Calculated properties

Crystal; Symmetry; Case; Theory; Remark; Minimum H-Al bond distance at the defect site [angstrom]; net spin magnetic moment [μ_B]
theta-Al2O3; C2/m; V_O-H_i complex, q = +1, 3-coordinate O site, point group Cs; DFT (r2SCAN); the H fills the vacancy; 1.709; 0